[r2SCAN] SnMg3O4 (space group P-4m2): frequency of the lowest Γ-point optical mode (negative values denote imaginary frequencies) = -150.6 cm-1
[PET-OMAD-S (machine-learned potential)] V10InGa (space group C2/m), +2% (100) biaxial strain: frequency of the lowest Γ-point optical mode (negative values denote imaginary frequencies) = 61.88 cm-1
[PBEsol] Ac2O3 (space group P-3m1), under 16 GPa: frequency of the lowest Γ-point optical mode (negative values denote imaginary frequencies) = 96.35 cm-1
[GFN1-xTB (tight binding)] Ga4NPAs2 (space group P-42m): frequency of the lowest Γ-point optical mode (negative values denote imaginary frequencies) = 72.22 cm-1
[PET-MAD-S 1.6 (machine-learned potential)] Ra2YMoO6 (space group Fm-3m), +1.5% (001) biaxial strain: frequency of the lowest Γ-point optical mode (negative values denote imaginary frequencies) = 81.61 cm-1
[PBEsol] LaBi2O4Br (space group P4/mmm): frequency of the lowest Γ-point optical mode (negative values denote imaginary frequencies) = 53.00 cm-1, average electronic part of the relative permittivity = 6.204, zero-frequency electronic refractive index (directional average) = 2.491, refractive index difference n_e − n_o = -0.233
[PET-OMAD-S (machine-learned potential)] Cu2HgSiSSe3 (space group Cm): frequency of the lowest Γ-point optical mode (negative values denote imaginary frequencies) = 32.94 cm-1
[r2SCAN] MgSe (space group P4_2/mnm), under 3 GPa: frequency of the lowest Γ-point optical mode (negative values denote imaginary frequencies) = 21.39 cm-1